Computed values

With r2SCAN+rVV10, we obtain for the nickel palladium selenide Ni₃PdSe₈ in #12 an absorption cross section per unit volume of a small sphere in water from 400 to 700 nm of 19 μm²/μm³ and an absorption cross section per unit volume of a small sphere in water from 700 to 1350 nm of 4.7 μm²/μm³.
Calculations on Sc₆Sb₂As₃Te in #12 with r2SCAN yield an absorption cross section per unit volume of a small sphere in water from 400 to 700 nm of 11 μm²/μm³ and an absorption cross section per unit volume of a small sphere in water from 700 to 1350 nm of 5.3 μm²/μm³.